DFT results

C23H45N3O3 in P1 by r2SCAN+rVV10 -> conduction-band effective mass 3.20 m₀